crystal; space group; system; method; remark; result
pristine monoclinic HfO2(-111); -; one impact of a neutral 5 eV O atom, incident along the normal, on a line that passes 0.80 Å from O 1.2 Å below the top and 1.59 Å from Hf 1.2 Å below the top, slab at 0 K; r²SCAN+rVV10 on r²SCAN geometries; "not checked against measurements; one trajectory, not a mean"; lasting energy change (of the relaxed slab holding the O and whatever left it, at rest, over the untouched slab and the free projectile) -2.47 eV
sapphire (Al2O3); -; H–C complex (H_i–C_O), charge 0, spin 1/2, about C1 symmetry, nucleus: Al with 5 O at 1.83 to 2.04 Å and 1 C at 2.08 Å, 2.08 Å from the atom with the most spin; DD-PBE0 on HSE06 geometries; the isotropic part lacks core polarization; "isotropic component of the aluminum-27 hyperfine interaction 74.4 MHz; axial part b of the aluminum-27 hyperfine interaction (A∥ = A_iso + 2b) 10.5 MHz"
Al5Mo; R-3c, #167; geometry optimized at the r²SCAN level; HSE06; -; "specific Sharvin conductance, (0001) plane 0.370 ×10¹⁵ S/m²; specific Sharvin conductance, (10-10) plane 0.339 ×10¹⁵ S/m²; specific Sharvin conductance, (11-20) plane 0.334 ×10¹⁵ S/m²; specific Sharvin conductance, (10-11) plane 0.341 ×10¹⁵ S/m²"
reaction RuO(PhEt)* → RuO* + PhEt* on Ru(10-11); -; PhEt: ethylbenzene; rev-vdW-DF2; this method missed its lab check; Ea from the adsorbed reactant 0.26 eV
monoclinic (P21/c) ZrO2 with Pr on 6.25% of the cation sites and compensating vacancies on 1.56% of the O sites; -; stress-free, one quasi-random Zr30Pr2O63 cell; r²SCAN+rVV10; -; "average Z*_Born(Pr) 4.19 e; average Z*_Born(Zr) 5.28 e; average Z*_Born(O) -2.65 e"
amorphous-phase InGaZnO4; -; "Zn atom (bonded to 4 O; 3.18 Å from the defect) at an O vacancy holding two H (charge 0; as two H on metals; the missing O was bonded to 3 In and 1 Ga; nearest metals Ga at 1.7 Å, In at 2.1 Å, In at 2.3 Å, In at 2.6 Å and Zn at 3.4 Å)"; HSE06 on r²SCAN geometries; "such values missed their lab check; a learned potential made the glass"; C_Q(⁶⁷Zn) -16.3 MHz
CoSi2(111) (bare, Si-Co-Si termination); -; "surface Si atom (bonded to 3 Co and Si, and to N of the adsorbate; level with the adsorbate-free surface's top heavy atom) beside intact adsorbed Sn(NMe2)4, adsorbed at a surface density of 0.91 × 10¹⁴ per cm²"; PBEsol ΔSCF on r²SCAN+rVV10 geometries; "its lab check passed, but had no case like this; partly dissociated, with a bond stretched by over 18%; at best metastable, as a reacted form is lower"; "Si 2p3/2 core-electron binding energy (CEBE) from EF on a scale anchored to one measured line 99.53 eV; Si 2p3/2 BE shift from the substrate signal -0.05 eV"
reaction Sc(N(CH3)2)3* + H* → Sc(N(CH3)2)2* + HN(CH3)2* on Al/Sc-terminated Al3Sc(111); -; -; RPBE//rev-vdW-DF2; this method puts whole depositions too far uphill; reaction energy for separately adsorbed reactants and products 0.05 eV
a-In–Ga–Zn–O with cation ratio In:Ga:Zn = 2:1:3; -; "In atom (bonded to 7 O; 3.92 Å from the defect) at interstitial H (charge +1; as a hydroxyl; nearest metals Zn at 2.3 Å, In at 2.3 Å, Zn at 2.4 Å, Ga at 2.7 Å and Zn at 3.0 Å)"; r2SCAN; "such values missed their lab check, which had only other elements; a learned potential made the glass; the sign means little, as η is near 1"; "¹¹⁵In NQCC (C_Q) 170 MHz; EFG asymmetry parameter η 0.90"
perovskite SrHfO3 with 1 Hf vacancy and 2 O vacancies in 8 formula units; -; lowest arrangement found, stress-free, space group P1, pseudocubic axes a ≤ b ≤ c; PBEsol; "not checked against measurements; includes local shifts around the defects"; "average polar displacement of Hf along a 0.071 Å; site-averaged Hf polar displacement δb 0.049 Å; mean polar off-centring of hafnium along the c axis 0.015 Å; P_ion (formal charges) 18.4 μC/cm2"
L12 NbZn3; Pm-3m; averaged over orientations, single crystal with fully diffuse surfaces; RPBE + a Boltzmann size-effect model; "not checked against measurements; its bulk resistivity comes from a calculation that missed its lab check"; "thin-film resistivity at 295 K and 5 nm thickness 26.7 μΩ cm; thin-film resistivity at 295 K and 10 nm thickness 19.8 μΩ cm; thin-film resistivity at 295 K and 20 nm thickness 16.0 μΩ cm; thin-film resistivity at 295 K and 50 nm thickness 13.7 μΩ cm"
amorphous TiO2 surface with an OH density of 4.1 nm⁻²; -; "HfCl4 adsorbed on a full inhibitor layer of pyridine (bound by pyridine + H* → C5H6N*; 1.4 per nm²), lateral cell area: 1.46 nm²"; transition-state theory on ωB97M-V//r²SCAN+rVV10; "not checked against measurements; one patch of a glass that a learned potential made; the reference layer relaxed to a lower form; with estimated vibrations"; "Arrhenius Ea for molecular desorption at 250 °C 1.84 eV; log10 k_des (k_des in s⁻¹) for desorption of the intact molecule at 150 °C -4.1; log10 k_des (k_des in s⁻¹) for desorption of the intact molecule at 250 °C 0.1; log10 k_des (k_des in s⁻¹) for desorption of the intact molecule at 350 °C 2.9"
gas-phase dissociation MoCp2H2⁻ → MoCp2H⁻ + H; -; -; ωB97M-V//ωB97X-D3(BJ); "not checked against measurements; the ion is at best metastable"; D(0 K) 1.67 eV
4H-CSi; P63mc, #186; Si-site vacancy (V_Si), 4H polytype, charge -2, spin 1, on the quasi-cubic site of Si, about Cs symmetry, nucleus: Si with 4 C at 1.82 to 1.90 Å, 4.89 Å from the atom with the most spin, mean of 2 alike; PBEsol on HSE06 geometries; not fully relaxed; Voronoi spin population of the atom 0.012 electrons
Cu; Fm-3m; N migration by the interstitial mechanism; r2SCAN; this method missed its lab check on diffusivities; "migration barrier for 3D diffusion without ZPE correction 1.07 eV; Em (3D diffusion, with ZPE) 1.05 eV"
NiAl; Pm-3m; Ti on Al's site, rich limits set by the pure elements or spontaneous vacancies, ignoring other compounds; PBEsol on r²SCAN geometries; not checked against measurements; "heat of solution of bulk titanium at the Ni-rich limit -0.95 eV; heat of solution of bulk titanium at the Al-rich limit 0.16 eV"
B replacing one Ni atom in the topmost atomic layer of the Ni-terminated (100) surface of δ-Ni2Si; -; axis convention b < a < c; r²SCAN+rVV10 on rescaled rev-vdW-DF2 geometries; the same calculation in rev-vdW-DF2 missed its lab check on pure metals; segregation energy relative to the equivalent site 4.4 Å below the surface (negative if this site is favored) -2.04 eV
aqueous half-reaction [Fe(H2O)6]³⁺ + e⁻ ⇌ [Fe(H2O)6]²⁺; -; -; r²SCAN-D4/SMD//B3LYP-D4 with no outer waters and a literature proton hydration energy; "the same calculation in ωB97M-V/SMD missed its lab check; the method's mean absolute error on like measurements is 0.26 V"; E°_red (vs. SHE) 1.20 V
wurtzite-type GaN with scandium substituted on 41.7% of the cation sites; -; (0001) thin film under +1% biaxial strain, one quasirandom Ga28Sc20N48 supercell, monodomain state; PBEsol; the same calculation in r2SCAN+rVV10 missed its lab check; effective thin-film piezoelectric coefficient d33,f (substrate-clamped, along the surface normal) 14.63 pm/V
fcc Rh(100) under a thin melt-quenched Ru layer; -; layer of 28 atoms per nm², mean of 2 samples, 116 Å² surface cell; r2SCAN; "not checked against measurements; a learned potential made the layer; so thin a layer can crystallize, which makes the result depend on the cell"; "fraction of reflected electrons with conserved in-plane wavevector 0.79; electron interband reflection coefficient 0.24"
gas-phase ion-pair formation e⁻ + AlCl2(OMe) → AlCl2⁻ + OCH3⁺ (rearranged) + e⁻; -; -; CCSD(T)//ωB97X-D3(BJ); not checked against measurements; 0 K thermochemical threshold energy 9.72 eV
interstitial hydrogen in amorphous indium gallium zinc oxide (In:Ga:Zn = 1:1:2); -; q = -1, H attached to an O that binds Ga at 1.85 Å, In at 2.36 Å and In at 2.44 Å, with the second-nearest O 1.85 Å from H; r2SCAN; "a learned potential made the glass; this method's wavenumbers just missed their lab check"; "harmonic ν(O-H) 3390 1/cm; O–H bond distance 0.984 Å; q_Bader(H) 0.62 e"
an isolated pair of neutral Al and Mo atoms; -; lowest electronic state found; scalar-relativistic r²SCAN; -; "ε_HOMO(R = 1.8 Å) -3.92 eV; ε_HOMO(R = 2 Å) -4.30 eV; ε_HOMO(R = 2.2 Å) -3.89 eV; ε_HOMO(R = 2.4 Å) -3.63 eV"
short-circuited metal-ferroelectric-metal capacitor of P4mm PbTiO3(001) with SrO-terminated SrRuO3(001) as the metal; -; 17 cation planes thick, ending in TiO2, cubic perovskite SrRuO3 strained to fit the film, abrupt single-domain model, with Zr in place of all the outermost cations at its top interface, at the bottom electrode; r²SCAN+rVV10; "this method missed its lab check; sensitive to spin; a band edge is near the Fermi level in r2SCAN+rVV10, so carriers may spill into the film; carriers spilled into the film in r2SCAN+rVV10, so barriers and fields reflect a pinned band edge, not the interface; includes any change in the interface's bonding"; "ΔφBn on switching P from pointing toward the electrode to pointing away from it 2.14 eV; change in electron barrier height on polarisation reversal (away from the electrode minus towards it, rescaled to a thick film) 3.13 eV; effective interfacial screening length 0.151 Å"